Calculated properties

Cu on Ga's site next to interstitial H in zinc-blende GaAs [F-43m] (net spin 1 μB at charge 0 and 0 μB at charge -1) was studied in DD-r2SCAN (remark: such values missed their lab check), where its emission FWHM at 0 K for electron capture in charge state 0 equals 0.09 eV and its emission linewidth at 0 K for hole capture by the -1 charge state equals 0.08 eV.
A pair made of Si-site Al and a Si-on-C antisite in 4H-SiC [#186] (on the quasi-cubic site of C and the quasi-cubic site of Si, net spin 0 μB at charge +1 and 1 μB at charge 0) was studied in DD-r2SCAN (remark: such values missed their lab check), where its emission FWHM at 0 K for electron capture in charge state +1 equals 0.37 eV.
Within HISS, a pair made of O-site C and Hf-site Sn in monoclinic HfO2 [#14] (at the O site with 4 Hf neighbors (average distance 2.20 Å), spin moment 2 μB in the 0 charge state and 1 μB in the -1 charge state, with the 0 charge state in a metastable structure) (remark: one charge is never the lowest (negative U); such values missed their lab check) is found to have an emission FWHM at 0 K for electron capture in charge state 0 of 0.51 eV.
Zn-site Ir in ZnO (spin state with total moment 0 μB for defect charge +3 and 1 μB for defect charge +2) was studied in HSE06 (remark: such values missed their lab check), where its emission FWHM at 0 K for electron capture in charge state +3 equals 0.46 eV.